First-principles data

Ti₄GeN₂ (Cmcm), +3% axial strain along [100] at fixed cross-section; PET-OMat-S (machine-learned potential); strain-induced change in total energy: 8.955 meV atom⁻¹; stress along the uniaxial loading direction (positive for tension): 7.674 GPa
Fe5Si (P-62m), +1% biaxial strain in the (0001) plane; DFT (PBEsol) (remark: doubtful); strain-induced change in total energy: 3.499 meV atom⁻¹
Au₂V (Cmcm), under biaxial strain of -0.5% in the (001) plane; PET-OMat-S (machine-learned potential) (remark: doubtful); strain-induced change in total energy: 0.739 meV atom⁻¹; half-trace of the in-plane stress tensor (compression negative): -1.446 GPa
Al₄CuNi (P3m1), under biaxial strain of -1% in the (10-10) plane; PET-OMat-S (machine-learned potential); strain-induced change in total energy: 1.522 meV atom⁻¹; half-trace of the in-plane stress tensor (compression negative): -1.797 GPa